Computed values

According to TM, hexagonal CuYAs (P6₃/mmc, no. 194) has an atomic volume of 18 Å³ per atom. At the PET-OMat-S (machine-learned potential) level, monoclinic Sn₃Cd₇ (C2/m, no. 12) (remark: without LO-TO splitting) shows an ω_max(Γ) of 103 cm^-1. At the optB88-vdW level, orthorhombic Ag₃Cd₂ (Immm, no. 71) ([001] axis strained uniaxially by -4.5%) shows a softest optical mode frequency at q = 0 (negative if unstable) of 37.28 cm^-1. According to PBEsol+D3(BJ)+SOC, rhombohedral Al₃InP₂Sb₂ (R3m, no. 160) has a softest optical mode frequency at q = 0 (negative if unstable) of 37.26 cm^-1.